Crystal & Symmetry & System & Functional & Remark & Specific surface energy [J/m^2] \\
\hline
R-manganese dioxide & - & (001) surface, film thickness 4.6 Å & PW91 & not the ground state; doubtful: it includes the strain energy of another functional's geometry & 0.73 \\
VMoN2 & P-3m1 & (10-10) surface, 9.7 Å film & LDA & - & 2.75 \\
Pt2GeSi & Pmc21 & (010) surface, 17.9 Å film & LDA & - & 2.06 \\
AlInGa₄As₆ & No. 8 & (010) surface, film thickness 6.1 Å & PBEsol & - & 0.69 \\